First-principles data

2H-molybdenum diselenide, H-for-Se substitution (H_Se), atoms exchanged with reservoirs of the pure elements
functional: rev-vdW-DF2 with HSE06 band edges
remark: not checked against measurements
formation energy for E_F in the middle of the band gap: 2.56 eV
most stable charge state with the Fermi level at midgap: 0.00 e

gallium arsenide, K-for-Ga substitution (K_Ga), atoms exchanged with reservoirs of the pure elements
functional: rev-vdW-DF2 with HSE06 band edges
remark: not converged with the cell's size; not checked against measurements
formation energy for E_F in the middle of the band gap: 2.81 eV
most stable charge state with the Fermi level at midgap: -1 e

rutile magnesium fluoride (space group P4_2/mnm), Mo-for-Mg substitution (Mo_Mg), atoms exchanged with reservoirs of the pure elements
functional: HSE
remark: a hybrid suits this metal reservoir poorly; not checked against measurements
formation energy for E_F in the middle of the band gap: 4.44 eV
most stable charge state with the Fermi level at midgap: 1 e
formation energy (charge +3, Fermi level at VBM): -3.61 eV
formation energy (charge +2, Fermi level at VBM): -2.98 eV
formation energy (charge +1, Fermi level at VBM): -0.30 eV
formation energy (charge 0, Fermi level at VBM): 6.83 eV

cubic lanthanum oxide (space group Ia-3), Bi-for-La substitution (Bi_La), Wyckoff 8a site with 6 O neighbours, mean distance 2.45 Å, chemical potentials set to the elemental phases
functional: HSE
remark: a hybrid suits this metal reservoir poorly; not checked against measurements
formation energy for E_F in the middle of the band gap: 6.30 eV
most stable charge state with the Fermi level at midgap: 0.00 e
formation energy (charge +2, Fermi level at VBM): 3.07 eV
formation energy (charge 0, Fermi level at VBM): 6.30 eV
formation energy (charge -2, Fermi level at VBM): 14.03 eV

ceria (CeO2), P-for-Ce substitution (P_Ce), atoms exchanged with reservoirs of the pure elements
functional: HSE
remark: a hybrid suits this metal reservoir poorly; not checked against measurements
formation energy for E_F in the middle of the band gap: 4.73 eV
most stable charge state with the Fermi level at midgap: 1 e
formation energy (charge +1, Fermi level at VBM): 2.92 eV

α-quartz silica, Ce-for-Si substitution (Ce_Si), atoms exchanged with reservoirs of the pure elements
functional: rev-vdW-DF2 with HSE06 band edges
remark: not converged with the cell's size; not checked against measurements
formation energy for E_F in the middle of the band gap: 0.40 eV
most stable charge state with the Fermi level at midgap: 0.00 e

corundum (alumina), Sn-for-Al substitution (Sn_Al), atoms exchanged with reservoirs of the pure elements
functional: r2SCAN with HSE06 band edges
remark: not checked against measurements
formation energy for E_F in the middle of the band gap: 5.89 eV
most stable charge state with the Fermi level at midgap: 1 e

zincblende GeSi, Cr-for-Ge substitution (Cr_Ge), atoms exchanged with reservoirs of the pure elements
functional: rev-vdW-DF2 with HSE06 band edges
remark: not checked against measurements
formation energy for E_F in the middle of the band gap: 2.30 eV
most stable charge state with the Fermi level at midgap: 0.00 e

alpha-tellurium dioxide (space group P4_12_12), H interstitial (H_i), atoms exchanged with reservoirs of the pure elements
functional: rev-vdW-DF2 with HSE06 band edges
remark: not checked against measurements
formation energy for E_F in the middle of the band gap: -0.27 eV
most stable charge state with the Fermi level at midgap: 1 e

4H-SiC (space group P63mc), Pd on C's site, on the 2b site with 4 Si neighbours at a mean 1.88 Å, with the pure elements as reservoirs
functional: r2SCAN with HSE06 band edges
remark: not converged with the cell's size; not checked against measurements
formation energy for E_F in the middle of the band gap: 4.73 eV
most stable charge state with the Fermi level at midgap: 2 e

zincblende cadmium sulfide (space group F-43m), As interstitial (As_i), atoms exchanged with reservoirs of the pure elements
functional: rev-vdW-DF2 with HSE06 band edges
remark: a lower state may be missing; not checked against measurements
formation energy for E_F in the middle of the band gap: 2.34 eV
most stable charge state with the Fermi level at midgap: 1 e

ZnTe (space group F-43m), Na on Zn's site, with the pure elements as reservoirs
functional: rev-vdW-DF2 with HSE06 band edges
remark: not checked against measurements
formation energy for E_F in the middle of the band gap: 0.07 eV
most stable charge state with the Fermi level at midgap: -1 e

cubic strontium titanate (space group Pm-3m), Zn interstitial (Zn_i), atoms exchanged with reservoirs of the pure elements
functional: HSE
remark: a lower state may be missing; not checked against measurements
formation energy for E_F in the middle of the band gap: 1.86 eV
most stable charge state with the Fermi level at midgap: 2 e
formation energy (charge +2, Fermi level at VBM): -1.47 eV

bromellite (beryllium oxide), B-for-O substitution (B_O), atoms exchanged with reservoirs of the pure elements
functional: rev-vdW-DF2 with HSE06 band edges
remark: not checked against measurements
formation energy for E_F in the middle of the band gap: 12.32 eV
most stable charge state with the Fermi level at midgap: 0.00 e

2H-tungsten disulfide, Mg-for-W substitution (Mg_W), atoms exchanged with reservoirs of the pure elements
functional: HSE
remark: a hybrid suits this metal reservoir poorly; not checked against measurements
formation energy for E_F in the middle of the band gap: 3.02 eV
most stable charge state with the Fermi level at midgap: -1 e
formation energy (charge 0, Fermi level at VBM): 3.56 eV
formation energy (charge -1, Fermi level at VBM): 3.82 eV
formation energy (charge -2, Fermi level at VBM): 4.77 eV

wurtzite ZnO (space group P63mc), Ga on Zn's site, with the pure elements as reservoirs
functional: r2SCAN with HSE06 band edges
remark: not checked against measurements
formation energy for E_F in the middle of the band gap: -1.80 eV
most stable charge state with the Fermi level at midgap: 1 e